Calculations on the (010) surface of GaAl3N2P2 [Cm] (3.5 Å film) with LDA yield an ionization energy of 5.73 eV.
Calculations on RuAl6Si2(10-10) surface [P-62m, #189] (slab thickness = 5.8 Å) with WC yield a computed bandgap energy of 0.00 eV.
Calculations on iron-site manganese (next to 3 Fe and 5 Si) in Fe11Si5 [Pm-3m, #221] (sublattice concentration 1/22) with HSE06 (remark: doubtful: it includes the strain energy of another functional's geometry) yield a substitution energy of 0.50 eV.
Calculations on VNiGe(001) surface [Pnma, #62] (slab thickness = 3.5 Å) with PBEsol yield a near-Fermi-level density of states (DOS, window half-width ≈ 0.2 eV) of 1.164 states/eV per atom.